Calculated properties

compound; space group; functional; result
orthorhombic CrF2O2Si; Cmcm; r2SCAN+rVV10; net spin moment 0.0 μB per atom
orthorhombic HgLi2O2; Amm2; r2SCAN; "D_calc 6.57 g/cm³; E_compound − E_competing phases 104 meV per atom; atomisation energy per atom 3.23 eV/atom"
α-BiF3; -; HSE06; theoretical minimum direct band gap 5.95 eV
NaCoF3; R3; a learned potential, harmonic, on a structure that the potential relaxed and DFT didn't; "frequency of the softest zone-centre optic mode with a machine-learning interatomic potential (negative when imaginary) 27 cm^-1; highest zone-centre mode wavenumber from an ML force field neglecting LO/TO splitting 505 cm^-1; minimum phonon frequency over cell-doubling q-points with a machine-learned interatomic potential (negative values denote imaginary frequencies) 29 cm^-1; MLIP minimum phonon frequency ω_min (negative if imaginary, otherwise 0) 0 cm^-1; MLIP maximum phonon frequency 540 cm^-1; ⟨ωph⟩ (ML potential) 240 cm^-1"
orthorhombic PPtSc; Pnma; r2SCAN; mean atomic volume 16 Å³/atom
orthorhombic CuKSe; Cmcm; r2SCAN+rVV10; ΔHf -0.7 eV/atom
tetragonal Ge4Mn3RuY2; P-4m2; r2SCAN; mean atomic volume 18 Å³/atom
Cs2NiSb2; I4/m; HSE06; theoretical band gap 0.0 eV